DFT results

* Mg6TiO8 (Fm-3m): HSE06 total magnetic moment per atom 0.00 μB per atom
* CoCu6Ga3 (P4/mmm): r2SCAN bulk modulus K 152 GPa
* (001)-oriented α-Sr2VO4 surface: r2SCAN WF 1.98 eV
* Na2GeICl3 (Imm2): r²SCAN+rVV10 density 3.08 g/cc, crystal binding energy relative to isolated atoms 3.12 eV/atom
* LaWB4 (Pbam), temperature: 300: Boltzmann equation in PET-MAD, on a structure that the potential relaxed and DFT didn't Γ_4ph/Γ_total of heat-carrying modes (300 K, BTE, ML potential) 3.6 %, mean free path above which phonons carry half of the heat at 300 K (Boltzmann transport, machine-learned potential) 189.9 nm, MLIP lattice thermal conductivity in the a direction at 300 K from the phonon BTE 28.21 W/m·K, lattice thermal conductivity along the b axis at 300 K from the Boltzmann transport equation with a machine-learning potential 24.61 W/m·K, c-axis κ_lat at 300 K from Boltzmann transport with a machine-learned force field 40.80 W/m·K
* rubidium metatitanate (Cmce): r²SCAN+U maximum phonon frequency ω_max at the Gamma point (no NAC) 856 cm-1, IR intensity ratio I_max/ΣI 31 %, integrated intensity of the strongest infrared band 1098 km/mol per formula unit, total integrated infrared absorption intensity per unit volume 29.92 km/mol per Å³
* ScAlO3 perovskite (Pnma): r2SCAN density 4.29 g/cc, energy above the convex hull of competing phases 15 meV per atom, crystal binding energy relative to isolated atoms 6.80 eV/atom [lab value: density = 4.28 g/cm³ (perovskite)]
* Mg2IrTcO6 (P1): r2SCAN calculated direct band gap 0.70 eV
* Cs4Al2O4(O2) (C2/m): r²SCAN0 (remark: without LO-TO splitting) maximum zone-center phonon frequency (no LO-TO splitting) 949 cm-1
* (021)-oriented hafnium titanate surface (P2/c): r2SCAN E_surf 1.43 J m-2
* Sc2WB6 (R-3m), temperature: 600, bands: hse06: Boltzmann transport at a constant relaxation time (r²SCAN's bands fitted to HSE06's, with spin-orbit coupling) Seebeck coefficient S at 600 K and zero doping -42 μV/K
* Li4InGa3Te8 (P-4): r²SCAN+rVV10 volume 30.3 Å^3/atom